Calculated properties

Formula  Space group  Case  Functional  Remark  Surface energy per unit area [J m-2]
hafnium mononitride  P63/mmc  (10-10) surface, d_slab = 10.8 Å  rev-vdW-DF2  doubtful: it includes the strain energy of another functional's geometry  2.53
Sc4Rh3Cu  P4/mmm  (110) surface, d_slab = 6.7 Å  DFT-PBEsol  -  1.67
In2GaTe3  I4/mmm  (110) surface, d_slab = 6.1 Å  PET-OMAD-S (machine-learned potential)  -  0.13
TiAg2Cu3Al4  Cm  (010) surface, d_slab = 4.1 Å  DFT-PBEsol  -  1.28